PBEsol+DMFT gives Co3GaAl2In (space group C2/m) a calculated Eg of 0.00 eV.
BEEF-vdW gives Zr4Pd4Cu4Ga2AlIn (space group I-42m) (remark: doubtful: it includes the strain energy of another functional's geometry) a ΔE_mix vs. P-4m2 Zr2Pd2Cu2GaAl and P-4m2 Zr2Pd2Cu2GaIn of -5.032 meV/atom.
r2SCAN predicts that the (0 1 0) surface plane of Ag2CuAl4 (space group Imm2) (9.6 Å film) (remark: doubtful: the cell's symmetry or starting geometry may have kept it from a lower structure) has a mean distance to the closest neighbouring atom of 2.647 Å, a film thickness t from the outermost nuclear positions of 8.300 Å and a shortest interatomic distance of 2.530 Å.
HSE06 gives the neutral H interstitial (H_i) in WMo2AlN4 (space group P3m1) (32-atom cell, from the pure elements) (remark: doubtful: it includes the strain energy of another functional's geometry) a formation enthalpy of -0.67 eV.
TM predicts that ordered RuAl1.5Ga0.5 (space group C2) has a ΔE_mix vs. Fddd RuAl2 and Fddd RuGa2 of -5.234 meV/atom.
LDA gives stannite-type Ag2ZnSnS4 a calculated energy of the lowest unoccupied state relative to the highest occupied state of 0.097 eV.
HSE06 predicts that the (1 0 0) surface plane of Mg5LaY2 (space group I4/mmm) (13.2 Å film) (remark: doubtful: it includes the strain energy of another functional's geometry) has a surface energy σ of 0.97 J m⁻².
HSE06 predicts that Hf4CuP (space group P4/mcc) has a density of electronic states g(E) within roughly 0.4 eV on either side of the Fermi level of 0.643 states/eV per atom.